Calculated properties

Calculations on Mg5Zn14AlO21H20F19 in P1 with r2SCAN yield a bulk modulus of 107 GPa.